Calculated properties

Crystal & Space group & System & Functional & Remark & Result & expt. \\
\hline
WTa2O7 & #12 & - & r2SCAN+rVV10 & the magnetic order is undecided & largest atom-resolved magnetic moment 0.54 Bohr magnetons; magnetisation μ_0M 0.05 T; Fermi-level spin polarization magnitude 30 %; energetic preference for ferromagnetism over the lowest-lying alternative ordering -6 meV per magnetic atom & - \\
Ni2Bi2O5 & #139 & - & r2SCAN+U+rVV10 & - & net magnetic moment μ 0.00 μ_B/atom & - \\
TaSnO4 & #15 & - & r2SCAN+rVV10 & - & mass per unit volume 7.97 g/cm^3; formation energy ΔE_cp relative to the most competing phases 2 meV per atom; crystal binding energy relative to isolated atoms 6.45 eV/atom & - \\
BiPt2KFr3Sb3 & #6 & - & r2SCAN+rVV10 & - & rigidity modulus 8 GPa; Young's modulus of elasticity 21 GPa & - \\
SnNiY2Se6 & #12 & - & r2SCAN+rVV10 & - & net magnetic moment μ 0.00 μ_B/atom & - \\
Al2Te3 & #12 & no spin & r2SCAN+rVV10 & - & mass per unit volume 4.40 g/cm^3; crystal binding energy relative to isolated atoms 3.49 eV/atom & Al2Te3 (defect wurtzite): density = 4.5 g/cm³; Al2Te3 (phase not stated): cohesive energy = 3.36 eV per atom (heats of formation) \\
SnPtIrSiSb & #14 & - & r2SCAN+rVV10 & - & heat of formation -0.54 eV/atom & - \\
Sr5BaAs3 & #15 & - & r²SCAN & - & volume per atom 38.2 Å³/atom & - \\